Simulation summary

formula & space group & theory & K0 [GPa] \\
\hline
Ti2PtGe2 & No. 127 & PET-MAD-S 1.6 (machine-learned potential) & 141 \\